DFT results

At the harmonic transition-state theory on rev-vdW-DF2 level, the reaction Cu(C2H4)* → Cu* + C2H4* on Al/Cu-terminated θ-CuAl2(101) (remark: this method missed its lab check on barriers) shows a decadic logarithm of the forward rate coefficient in s⁻¹ at 200 °C of 7.2, a decadic logarithm of the forward rate coefficient in s⁻¹ at 300 °C of 7.9, a decadic logarithm of the forward rate coefficient in s⁻¹ at 400 °C of 8.5 and a base-10 logarithm of the per-site reverse rate constant in s⁻¹ at 300 °C and unit coverages of 9.1.

At the harmonic transition-state theory on r²SCAN+rVV10//rev-vdW-DF2 level, the reaction Si₃H₈* + Cl* → SiH₃SiH₂SiH₂* + HCl* on Si-terminated NiSi₂(111) precovered with 8.7 Cl per nm² (A = 1.15 nm²) (remark: the same calculation in rev-vdW-DF2 missed its lab check on clean surfaces' barriers; the surface itself rearranges; the layer rearranges into a higher form than its reference, and a lower one may exist; the barrier may be too high, as the path starts above the reactants' lowest state; only an estimate, as no saddle converged) shows a lg(kf/s⁻¹) at 200 °C, site-normalised, unit coverages of -15.2, a lg(kf/s⁻¹) at 300 °C, site-normalised, unit coverages of -10.5, a lg(kf/s⁻¹) at 400 °C, site-normalised, unit coverages of -7.2 and a base-10 logarithm of the per-site reverse rate constant in s⁻¹ at 300 °C and unit coverages of -5.8.

At the harmonic transition-state theory on rev-vdW-DF2 level, the reaction Mo(C6H6)2* → Mo(cyclo[CCHCHCHCHCH])(C6H6)* + H* on Mo/Si-terminated tetragonal MoSi2(110) (remark: this method missed its lab check on barriers) shows a decadic logarithm of the forward rate coefficient in s⁻¹ at 200 °C of 9.9, a decadic logarithm of the forward rate coefficient in s⁻¹ at 300 °C of 10.4, a decadic logarithm of the forward rate coefficient in s⁻¹ at 400 °C of 10.7, a base-10 logarithm of the per-site reverse rate constant in s⁻¹ at 300 °C and unit coverages of -6.9 and a log10 of the reactive sticking coefficient at 300 °C of 0.0.

At the harmonic transition-state theory on rev-vdW-DF2 level, the reaction RuCl4* → RuCl3* + Cl* on Ru(0001) precovered with 7.9 CO per nm² (1.02 nm² cell) (remark: this method missed its lab check on clean surfaces' barriers; may be too fast, as any rise to the separated fragments isn't counted) shows a decadic logarithm of the forward rate coefficient in s⁻¹ at 200 °C of 9.4, a decadic logarithm of the forward rate coefficient in s⁻¹ at 300 °C of 10.1, a decadic logarithm of the forward rate coefficient in s⁻¹ at 400 °C of 10.6 and a log10 of the reactive sticking coefficient at 300 °C, neglecting site blocking by the layer of 0.0.

According to harmonic transition-state theory on r²SCAN+rVV10//rev-vdW-DF2, Al(N(CH₃)₂)2(EtCp)* → Al(N(CH₃)₂)2* + EtCp* on Al/Ru-terminated RuAl(110) (remark: the same calculation in rev-vdW-DF2 missed its lab check on barriers; an adsorbate's ring lies on the surface, and has nearly left its metal; the slab's lower magnetic state isn't used) has a decadic logarithm of the forward rate coefficient in s⁻¹ at 200 °C of 6.7, a decadic logarithm of the forward rate coefficient in s⁻¹ at 300 °C of 8.0 and a decadic logarithm of the forward rate coefficient in s⁻¹ at 400 °C of 8.9.

At the harmonic transition-state theory on optB88-vdW//rev-vdW-DF2 level, the surface reaction CH₂NH* → CH₂* + NH* on the Si termination of HfSi(210) indexed with b < c < a (remark: the same calculation in rev-vdW-DF2 missed its lab check on barriers) shows a decadic logarithm of the forward rate coefficient in s⁻¹ at 200 °C of 1.5, a decadic logarithm of the forward rate coefficient in s⁻¹ at 300 °C of 3.7, a decadic logarithm of the forward rate coefficient in s⁻¹ at 400 °C of 5.2, a base-10 logarithm of the per-site reverse rate constant in s⁻¹ at 300 °C and unit coverages of -7.0 and a log10 of the reactive sticking coefficient at 300 °C of 0.0.

According to harmonic transition-state theory on RPBE//rev-vdW-DF2, H transfer from adsorbed NH₃ to the surface, leaving adsorbed NH₂, on Rh(111) already bearing 1.9 MeCp ligands per square nanometer (A = 1.57 nm²) has a decadic logarithm of the forward rate coefficient in s⁻¹ at 200 °C of 2.3, a decadic logarithm of the forward rate coefficient in s⁻¹ at 300 °C of 4.2, a decadic logarithm of the forward rate coefficient in s⁻¹ at 400 °C of 5.5, a base-10 logarithm of the per-site reverse rate constant in s⁻¹ at 300 °C and unit coverages of 5.3 and a log10 of the reactive sticking coefficient at 300 °C, neglecting site blocking by the layer of -10.2.

According to harmonic transition-state theory on optB88-vdW//rev-vdW-DF2, the reaction SiH4* + Br* → SiH3* + HBr* on Si-terminated NbSi2(10-12) precovered with 6.5 Br per nm² (1.53 nm² cell) (remark: the same calculation in rev-vdW-DF2 missed its lab check on clean surfaces' barriers; the surface itself rearranges; the barrier may be too high, as the path starts above the reactants' lowest state; the layer rearranges into a higher form than its reference, and a lower one may exist) has a lg(kf/s⁻¹) at 200 °C, site-normalised, unit coverages of -10.9, a lg(kf/s⁻¹) at 300 °C, site-normalised, unit coverages of -7.0, a lg(kf/s⁻¹) at 400 °C, site-normalised, unit coverages of -4.2 and a base-10 logarithm of the per-site reverse rate constant in s⁻¹ at 300 °C and unit coverages of -0.4.